compound	system	method	remark	quadrupole coupling C_Q of ⁶⁷Zn [MHz]
amorphous InGaZnO4 (cooled at 3 K/ps)	Zn atom (bonded to 4 O; 3.21 Å from the defect) at an O vacancy (charge 0; the missing O was bonded to 1 Ga and 2 Zn; nearest metals Zn at 1.5 Å, Ga at 1.7 Å, Zn at 1.9 Å, Zn at 3.2 Å and Zn at 3.5 Å)	LAK on r2SCAN geometries	such values missed their lab check; a learned potential made the glass	-29.5